{"formula": "B2 GaRu(2 1 0) surface", "sg": "Pm-3m", "xc": "DFT-PBE", "workfunction [eV]": 4.41}
{"formula": "Al2Ca3Si6(01-13) surface", "sg": "P-3m1", "xc": "DFT (r2SCAN)", "workfunction [eV]": 3.78}
{"formula": "CuS", "sg": "R-3m", "case": "(0001) surface, another cut", "xc": "DFT (r2SCAN)", "workfunction [eV]": 5.46}
{"formula": "Cu4KGe2(0001) surface", "sg": "R-3m", "xc": "DFT (r2SCAN)", "workfunction [eV]": 1.57}
{"formula": "HfSiSe(0 0 1) surface", "sg": "P4/nmm", "xc": "DFT-PBE", "workfunction [eV]": 4.66}
{"formula": "Sc2Os", "sg": "I4/mmm", "case": "(001) surface", "xc": "DFT-PBE", "workfunction [eV]": 3.31}
{"formula": "ThGa2", "sg": "I41/amd", "case": "(105) surface", "xc": "DFT-PBE", "workfunction [eV]": 3.95}
{"formula": "In5Lu4Cs(0 0 1) surface", "sg": "P4/mmm", "xc": "DFT-PBE", "workfunction [eV]": 1.81}